Simulation summary

r2SCAN gives an In atom (bonded to 5 O and 1 H; to 6 O without the defect; 2.08 Å from the defect) at an O vacancy holding one H (charge +1; as H on metal; the missing O was bonded to 2 In, 1 Ga and 1 Zn; nearest metals Ga at 1.6 Å, Zn at 2.1 Å, In at 2.4 Å, In at 2.5 Å and Ga at 3.2 Å) in amorphous oxide with a metal composition of In:Ga:Zn = 4:1:1 (remark: not checked against measurements; a learned potential made the glass; without the cell's charged background, about 0.2 eV higher per unit of positive charge; with the core hole its sign may differ) a ΔE_B(In 1s, initial state) with respect to the pristine-film In average of 0.20 eV and an In 1s binding energy shift without final-state effects, relative to the same atom in the absence of the defect of 0.07 eV. r2SCAN predicts that an In atom (bonded to 5 O; 4.00 Å from the defect) at an O vacancy (charge +2; the missing O was bonded to 1 In, 1 Ga and 2 Zn; nearest metals Ga at 2.1 Å, Zn at 2.4 Å, In at 2.6 Å, Zn at 2.8 Å and In at 3.1 Å) in amorphous oxide with a metal composition of In:Ga:Zn = 2:1:2 (remark: not checked against measurements; a learned potential made the glass; includes a lasting rearrangement of the glass; without the cell's charged background, about 0.2 eV higher per unit of positive charge; with the core hole its sign may differ) has a ΔE_B(In 1s, initial state) with respect to the pristine-film In average of 0.06 eV and an In 1s binding energy shift without final-state effects, relative to the same atom in the absence of the defect of 0.02 eV. r2SCAN gives an In atom (bonded to 5 O; 3.52 Å from the defect) at interstitial H (charge -1; as H on metal; nearest metals Zn at 1.6 Å, In at 2.0 Å, In at 3.3 Å, In at 3.3 Å and Zn at 3.4 Å) in amorphous In-Ga-Zn oxide (In:Ga:Zn = 5:1:6) (remark: not checked against measurements; a learned potential made the glass; usually not the lowest form at this charge; without the cell's charged background, about 0.2 eV higher per unit of positive charge; with the core hole its sign may differ) a ΔE_B(In 1s, initial state) with respect to the pristine-film In average of 0.03 eV and an In 1s binding energy shift without final-state effects, relative to the same atom in the absence of the defect of -0.04 eV. r2SCAN gives an In atom (bonded to 5 O; 3.96 Å from the defect) at an O vacancy holding one H (charge -1; as H on metal; the missing O was bonded to 1 In and 2 Ga; nearest metals In at 1.8 Å, Ga at 1.8 Å, Ga at 2.4 Å, Ga at 3.2 Å and Ga at 3.3 Å) in amorphous oxide with a metal composition of In:Ga:Zn = 1:4:1 (remark: not checked against measurements; a learned potential made the glass; metals trap two of the electrons, and in HSE06 such forms are almost never as stable as charge +1; without the cell's charged background, about 0.2 eV higher per unit of positive charge; with the core hole its sign may differ) a ΔE_B(In 1s, initial state) with respect to the pristine-film In average of -0.29 eV and an In 1s binding energy shift without final-state effects, relative to the same atom in the absence of the defect of 0.07 eV. r2SCAN predicts that an In atom (bonded to 7 O; 3.62 Å from the defect) at interstitial H (charge -1; as H on metal; nearest metals In at 2.0 Å, In at 2.0 Å, Ga at 3.0 Å, Ga at 3.2 Å and In at 3.5 Å) in a-InGaO (In:Ga = 2:1) (remark: not checked against measurements; a learned potential made the glass; usually not the lowest form at this charge; includes a lasting rearrangement of the glass; without the cell's charged background, about 0.2 eV higher per unit of positive charge; with the core hole its sign may differ) has a ΔE_B(In 1s, initial state) with respect to the pristine-film In average of -0.33 eV and an In 1s binding energy shift without final-state effects, relative to the same atom in the absence of the defect of 0.00 eV. r2SCAN predicts that an In atom (bonded to 6 O; 2.96 Å from the defect) at interstitial H (charge -1; as a hydroxyl; nearest metals Ga at 2.3 Å, Zn at 2.6 Å, In at 2.7 Å, Ga at 2.8 Å and In at 2.8 Å) in amorphous oxide with a metal composition of In:Ga:Zn = 3:1:2 (remark: not checked against measurements; a learned potential made the glass; it may ionize in a larger cell; metals trap two of the electrons, and in HSE06 such forms are almost never as stable as charge +1; without the cell's charged background, about 0.2 eV higher per unit of positive charge; with the core hole its sign may differ) has a ΔE_B(In 1s, initial state) with respect to the pristine-film In average of -0.34 eV and an In 1s binding energy shift without final-state effects, relative to the same atom in the absence of the defect of 0.13 eV. r2SCAN predicts that an In atom (bonded to 5 O; to 6 O without the defect; 2.36 Å from the defect) at an O vacancy (charge +2; the missing O was bonded to 4 In; nearest metals In at 2.2 Å, In at 2.4 Å, In at 2.7 Å, In at 2.7 Å and In at 3.3 Å) in a-InGaO (In:Ga = 3:1) (remark: not checked against measurements; a learned potential made the glass; includes a lasting rearrangement of the glass; without the cell's charged background, about 0.2 eV higher per unit of positive charge; with the core hole its sign may differ) has a ΔE_B(In 1s, initial state) with respect to the pristine-film In average of -0.30 eV and an In 1s binding energy shift without final-state effects, relative to the same atom in the absence of the defect of 0.28 eV. r2SCAN gives an In atom (neighbours O at 2.03, 2.07, 2.14, 2.21 and 2.28 Å; nearest metal In at 3.08 Å; 2.16 Å from the defect) at an O vacancy (charge +2; the missing O was bonded to 4 In; nearest metals In at 2.1 Å, In at 2.2 Å, In at 2.5 Å, In at 2.6 Å and Zn at 3.4 Å) in amorphous oxide with a metal composition of In:Ga:Zn = 10:1:1 (remark: not checked against measurements; a learned potential made the glass; without the cell's charged background, about 0.2 eV higher per unit of positive charge; with the core hole its sign may differ) a ΔE_B(In 1s, initial state) with respect to the pristine-film In average of 0.39 eV and an In 1s binding energy shift without final-state effects, relative to the same atom in the absence of the defect of 0.33 eV. r2SCAN predicts that an In atom (neighbours O at 2.09, 2.18, 2.27, 2.28 and 2.38 Å; H at 1.79 Å; nearest metal Zn at 2.95 Å; 1.79 Å from the defect) at an O vacancy with one H 3.0 Å away (charge -1; as H on metal; the missing O was bonded to 1 Ga and 2 Zn; the metals nearest to the vacant site are Ga at 1.6 Å, Zn at 1.7 Å, Zn at 2.0 Å, Zn at 3.0 Å and Zn at 3.2 Å) in amorphous In-Ga-Zn oxide (In:Ga:Zn = 5:1:3) (remark: not checked against measurements; a learned potential made the glass; it may ionize in a larger cell; metals trap two of the electrons, and in HSE06 such forms are almost never as stable as charge +1; without the cell's charged background, about 0.2 eV higher per unit of positive charge; with the core hole its sign may differ) has a ΔE_B(In 1s, initial state) with respect to the pristine-film In average of -0.25 eV and an In 1s binding energy shift without final-state effects, relative to the same atom in the absence of the defect of -0.34 eV. r2SCAN predicts that an In atom (bonded to 5 O; 2.93 Å from the defect) at an O vacancy holding two H (charge +2; as one H on metal and a hydroxyl; the missing O was bonded to 3 In and 1 Zn; nearest metals Zn at 1.8 Å, In at 2.2 Å, In at 2.3 Å, In at 2.8 Å and In at 3.0 Å) in a-InZnO (In:Zn = 1:1) (remark: not checked against measurements; a learned potential made the glass; without the cell's charged background, about 0.2 eV higher per unit of positive charge; with the core hole its sign may differ) has a ΔE_B(In 1s, initial state) with respect to the pristine-film In average of -0.01 eV and an In 1s binding energy shift without final-state effects, relative to the same atom in the absence of the defect of 0.12 eV. r2SCAN gives an In atom (bonded to 5 O; 3.28 Å from the defect) at interstitial H (charge +1; as a hydroxyl; nearest metals Zn at 2.4 Å, Zn at 2.5 Å, Zn at 2.6 Å, In at 2.7 Å and Zn at 3.0 Å) in a-InZnO (In:Zn = 1:2) (remark: not checked against measurements; a learned potential made the glass; without the cell's charged background, about 0.2 eV higher per unit of positive charge; with the core hole its sign may differ) a ΔE_B(In 1s, initial state) with respect to the pristine-film In average of -0.15 eV and an In 1s binding energy shift without final-state effects, relative to the same atom in the absence of the defect of -0.17 eV. r2SCAN predicts that an In atom (bonded to 5 O; 2.69 Å from the defect) at interstitial H (charge -1; as a hydroxyl; nearest metals Zn at 2.6 Å, In at 2.7 Å, In at 3.0 Å, In at 3.1 Å and In at 3.1 Å) in amorphous oxide with a metal composition of In:Ga:Zn = 2:1:1 (remark: not checked against measurements; a learned potential made the glass; metals trap two of the electrons, and in HSE06 such forms are almost never as stable as charge +1; includes a lasting rearrangement of the glass; without the cell's charged background, about 0.2 eV higher per unit of positive charge; with the core hole its sign may differ) has a ΔE_B(In 1s, initial state) with respect to the pristine-film In average of 0.14 eV and an In 1s binding energy shift without final-state effects, relative to the same atom in the absence of the defect of -0.20 eV.